| Compound | Space group | Case | Theory | Calculated band gap [eV] |
|---|---|---|---|---|
| HfCrSi | Pnma, #62 | - | r²SCAN | 0.00 |
| Sr2MgAu | - | (110) film, about 8 Å thick (on the ordered crystal's own axes), with Cu for the outermost Au | GGA-PBEsol | 0.00 |